r2SCAN+SOC gives a (001)-oriented surface of Pt<sub>4</sub>Cu<sub>5</sub>Al (P-1) (11.5-Å-thick slab) a WF of 5.0 eV.
PBEsol gives a (001)-oriented surface of Rh<sub>2</sub>Zn (I4/mmm) (10.9-Å-thick slab) a DOS within ~0.2 eV of E<sub>F</sub> of 1.725 states/eV per atom.
PBEsol predicts that Cr at the Fe position in MnFe<sub>3</sub>Si<sub>4</sub> (R3) (1 out of 12) has a DOS within ~0.4 eV of E<sub>F</sub> of 0.846 states/eV per atom, a DOS spin polarization near E<sub>F</sub> of -4.14 %, a total spin magnetic moment of the cell of 4.013 μ_B and a maximum local spin moment of 1.012 μ_B.
PBEsol gives P substituting for N in Th2NAsO (P3m1) (1 in 6) a calculated largest spacing between adjacent energy levels near the Fermi level of 0.936 eV and a calculated energy of the lowest unoccupied state relative to the highest occupied state of 0.936 eV.
r²SCAN predicts that YCu<sub>4</sub>Ga<sub>2</sub> (I4/mmm) has an a of 6.377 Å, a cell parameter along the c axis of 5.044 Å, a calculated density of 7.813 g/cc, a mean nearest-neighbor separation of 2.500 Å and an average distance between Ga and its 10 nearest neighbours of 2.617 Å.
optB88-vdW predicts that a (110)-oriented surface of CaYPt<sub>2</sub> (Fm-3m) (9.7-Å-thick slab) (remark: doubtful: it includes the strain energy of another functional's geometry) has a surface energy σ of 1.2 J/m2.
HSE06 gives a neutral As monovacancy (site 1 of 5) in Ga<sub>4</sub>Al<sub>2</sub>As<sub>5</sub>Sb (P1) (vs. pure elements, 24 atoms/cell) (remark: doubtful: it includes the strain energy of another functional's geometry) an E<sub>f</sub> of 3.3 eV.
HSE06 gives a film, in (001) orientation, of Nb<sub>2</sub>Ru (approximately 10 Å thick, with Ta on the outermost Nb sites) a WF of 4.3 eV.
TM gives a (100)-oriented surface of InGa<sub>4</sub>As<sub>2</sub>Sb<sub>3</sub> (I-4m2) (8.5-Å-thick slab) a calculated smallest direct gap of 0.422 eV.
PBEsol predicts that CaAgAsO<sub>4</sub> (I-4) has a second-order elastic constant C<sub>13</sub> of 49.05 GPa, a second-order elastic constant C<sub>33</sub> of 45.59 GPa, a second-order elastic constant C<sub>44</sub> of 5.50 GPa, a Hill-averaged Poisson ratio of 0.448, a longitudinal wave velocity of the polycrystalline aggregate of 3.849 km s⁻¹ and a polycrystalline transverse sound velocity of 1.182 km s⁻¹.
r2SCAN+SOC predicts that a (101)-oriented surface of Sc<sub>2</sub>Cu<sub>2</sub>In (P4/mbm) (12.3-Å-thick slab) has a WF of 3.3 eV.
HISS+SOC gives VWMo2Si8 (Cmm2) a calculated band gap of 0.0 eV.
HSE06 gives a (110)-oriented surface of La<sub>2</sub>RhSn<sub>4</sub> (Amm2) (4.8-Å-thick slab) a WF of 3.4 eV.
LDA gives Zr<sub>2</sub>Pd<sub>9</sub>Cu (P4/mmm) a DOS within ~0.4 eV of E<sub>F</sub> of 0.663 states/eV per atom.
PBEsol gives Mg<sub>2</sub>Cd<sub>2</sub>SeTe<sub>3</sub> (Amm2) a longitudinal wave velocity of the polycrystalline aggregate of 3.502 km s⁻¹, a polycrystalline transverse sound velocity of 1.667 km s⁻¹ and a Debye temperature from elastic constants of 175.8 K.
HSE06 predicts that Zn3SSeTe (100) (Imm2) (6.0 Å thick film) has a calculated band gap of 2.4 eV.
r2SCAN+rVV10 predicts that a (100)-oriented surface of Co<sub>8</sub>Pt<sub>3</sub> (C2/m) (3.9-Å-thick slab) has a WF of 4.7 eV.
PBEsol gives Pb at the Na position in CsRbNa<sub>2</sub>S<sub>2</sub> (P4mm) (1 out of 8) a substitution energy of 2.7 eV.
HSE06 predicts that P at the S position in β-HgS (F-43m) (1 out of 16) has a substitution energy of 1.7 eV.
HSE12 gives a (100)-oriented surface of SrLaGaO<sub>4</sub> (I4mm) (9.6-Å-thick slab) a calculated band gap of 4.3 eV.
HSE06 predicts that a (110)-oriented surface of CaMg<sub>2</sub>Y<sub>3</sub> (P4/mmm) (5.3-Å-thick slab) has a DOS within ~0.2 eV of E<sub>F</sub> of 0.799 states/eV per atom.
r²SCAN gives a (010)-oriented surface of VMoAs<sub>4</sub> (Cm) (6.5-Å-thick slab) a WF of 4.7 eV.
r²SCAN gives a (100)-oriented surface of RuNbO<sub>4</sub> (P-42<sub>1</sub>m) (9.6-Å-thick slab) a WF of 6.3 eV.
PBEsol+DMFT predicts that a Ge atom occupying a Mn lattice site in YMn3Al4O12 (Im-3) (1 out of 6) (remark: not the ground state) has a maximum long-time d-shell magnetic moment in the paramagnetic phase of 4.809 μ_B and a maximum instantaneous local moment of a d shell of 4.827 μ_B.
r²SCAN gives the (010) surface of Mo2Si3C5 (Imm2) (22.9 Å film) a WF of 5.2 eV.
HISS gives Co at the Ni position (site 2 of 4) in Ni<sub>9</sub>Si<sub>2</sub>Sb (P4/mmm) (5.56% Co doping) a DOS within ~0.4 eV of E<sub>F</sub> of 0.310 states/eV per atom.
TASK predicts that Br at the I position (site 2 of 2) in Gd<sub>7</sub>RuI<sub>12</sub> (R-3) (8.33% Br doping) (remark: doubtful) has a total spin magnetic moment of the cell of 52 μ_B and a maximum local spin moment of 7.085 μ_B.
HSE06 gives SrAgVTe<sub>3</sub> (P2<sub>1</sub>/m) a DOS within ~0.4 eV of E<sub>F</sub> of 0.072 states/eV per atom, a DOS spin polarization near E<sub>F</sub> of 86.98 % and a maximum local spin moment of 2.217 μ_B.
PBEsol+DMFT gives Ti<sub>3</sub>Co<sub>2</sub> (P4/mmm) a maximum long-time d-shell magnetic moment in the paramagnetic phase of 0.501 μ_B, a maximum instantaneous local moment of a d shell of 1.673 μ_B and a mass enhancement m*/m of 1.582.
PBEsol predicts that Ag at the Mg position in BaMgZn<sub>2</sub> (R-3m) (25% Ag doping) has a DOS within ~0.4 eV of E<sub>F</sub> of 0.689 states/eV per atom.
r2SCAN+rVV10 gives a (010)-oriented surface of CrPdAs (Pnma) (5.7-Å-thick slab) a WF of 4.7 eV.
r2SCAN+SOC predicts that Ca at the Sr position in SrMg<sub>2</sub>Bi<sub>2</sub> (P-1) (1 out of 5) has a calculated energy of the lowest unoccupied state relative to the highest occupied state of 0.063 eV.